Computed values

| Formula | Functional | Remark | κAF(600 K) [W m⁻¹ K⁻¹] |
|---|---|---|---|
| amorphous Zn0.5Si0.3W0.2Ox | r2SCAN+rVV10 | a learned potential made the glass; this method failed its lab check; its conductivities tend to be low | 0.617 |
| amorphous Ti88Sc12 oxide | r2SCAN+rVV10 | a learned potential made the glass; this method failed its lab check; its conductivities tend to be low | 1.44 |
| amorphous Sb27As18Se55 | r2SCAN+rVV10 | a learned potential made the glass; this method failed its lab check; its conductivities tend to be low | 0.163 |
| amorphous Ge41As28Te31 | r2SCAN+rVV10 | a learned potential made the glass; this method failed its lab check; its conductivities tend to be low | 0.182 |